DFT results

formula & case & method & remark & result \\
\hline
Si(100)-(2×1):OH,H (1 OH + 1 H per dimer, all OH on one side of the row) & reaction O-H* + Ta(NMe2)5 → O-Ta(NMe2)4* + HNMe2 (first ligand exchange), 1.18 nm² cell & r2SCAN+rVV10 & its k-points omit Γ, so the gap may be too wide & pre-reaction HOMO level of the slab relative to E$_{vac}$ -4.93 eV; lowest unoccupied eigenvalue of the slab prior to the step (E$_{vac}$ = 0) -3.39 eV; post-reaction HOMO level of the slab relative to E$_{vac}$ (any gaseous by-product removed) -4.40 eV \\
aqueous etch step in which OH⁻ breaks the Si-O bond of the Si(C$_{2}$H$_{5}$)(CH$_{3}$)$_{2}$-OSiH$_{3}$ cluster (a model for a silylated oxide or low-k layer) & 3 further explicit waters, etchant at 1 mol/L, associative path & ωB97M-V/C-PCM//B3LYP-D4 & this method missed its lab check & maximum Gibbs energy rise from the reactants or any minimum to a later transition state at 25 °C 68.5 kJ/mol; base-10 logarithm of the per-bond Eyring rate in s⁻¹ at 25 °C and an etchant concentration of 1 mol L⁻¹ 0.8 \\
Ir(CH$_{2}$CHCH$_{2}$)$_{3}$ adsorbed on Ir(111) already carrying 5.6 CO adsorbates per square nanometre & 1.61 nm² cell & optB88-vdW//rev-vdW-DF2 & the same calculation in rev-vdW-DF2 missed its lab check on clean surfaces & surface binding energy of the adsorbate, E$_{b}$ (negative if bound) -1.43 eV \\
interstitial-type O defect near the boundary of non-crystalline Al$_{2}$O$_{3}$ on non-crystalline InGa$_{3}$Zn$_{2}$O$_{8}$ & 0.2 Å into the amorphous InGa3Zn2O8 from interface 1, bonded to 1 O at charge +2, bonded to 2 Ga + 2 Zn at charge -2 & hybrid DFT (HSE06) & one site in one model; the glass itself may hold the carrier; the defect moves or rebonds away from this site; its depth differs with its charge; this method missed its lab check & (0/-2) charge transition level above the VBM of amorphous InGa$_{3}$Zn$_{2}$O$_{8}$ 1.87 eV; thermodynamic transition level (0/-2), energy below the conduction band minimum of amorphous InGa$_{3}$Zn$_{2}$O$_{8}$ 0.99 eV; (0/-2) charge transition level above the VBM of amorphous Al$_{2}$O$_{3}$ 1.61 eV; thermodynamic transition level (0/-2), energy below the conduction band minimum of amorphous Al$_{2}$O$_{3}$ 3.83 eV \\